First-principles data

Q: What does HSE06 give for a complex of Mg substituting for Si and a N-site vacancy in beta-Si3N4 (charge 0, spin 1/2, on the N site with 3 Si at a mean 1.73 Å, about Cs symmetry, nucleus: N with 3 Si at 1.69 to 1.77 Å, 4.64 Å from the atom with the most spin) (remark: this charge is never the stable one)?
A: The isotropic ¹⁴N hfcc is 14.8 MHz, the ¹⁴N dipolar HFCC A_dip (A∥ = A_iso + 2A_dip) is 2.50 MHz, the ¹⁴N nuclear quadrupole coupling constant is -2.01 MHz, the EFG asymmetry parameter η is 0.30, the ∫(ρ↑ − ρ↓) dV over the atom's Voronoi cell is 0.048 electrons and the local s-channel spin population (PAW-sphere projection) is 0.005 electrons.

Q: What does DD-PBE0 on HSE06 geometries give for a complex of B substituting for Ga and a Ga-site vacancy in GaN (charge 0, spin 3/2, about C1 symmetry, nucleus: N with 3 Ga at 1.92 to 1.94 Å, 3.91 Å from the atom with the most spin)?
A: The isotropic ¹⁴N hfcc is 10.8 MHz, the ¹⁴N dipolar HFCC A_dip (A∥ = A_iso + 2A_dip) is 11.9 MHz, the ¹⁴N nuclear quadrupole coupling constant is 3.71 MHz and the ∫(ρ↑ − ρ↓) dV over the atom's Voronoi cell is 0.775 electrons.